DFT results

Compound & Space group & Case & Functional & Electronic density of states near the Fermi level (within about 0.4 eV) [states/eV per atom] \\
\hline
tetragonal Nb14WZn & P4/mmm & neutral Zn-on-Nb antisite (site 2 of 5), 32-atom supercell & HSE06 & 0.818 \\
orthorhombic ordered In1.5Ga1.5S4 & Imm2 & neutral missing S atom (site 2 of 4), 28-atom supercell & MGGAC & 0.179 \\
hexagonal Hf5Si4 & P63/mcm & Si-site As (8-fold site), x_As = 4.17% & rev-vdW-DF2 & 0.433 \\
AuCu3 & Pmmm & Pd substituting for Au, 1 in 8 & r2SCAN+SOC & 0.282 \\